First-principles data

| Crystal | System | Functional | Remark | Fermi-level-independent charge state in the band gap of amorphous InGa3Zn2O8 [e] |
|---|---|---|---|---|
| Ge_Al near the a-Al2O3/a-InGa3Zn2O8 interface | 5-coordinated site (all O) in amorphous InGa3Zn2O8, 0.1 Å away from interface 1 | HSE | one site in one model; shallow levels aren't counted | 1 |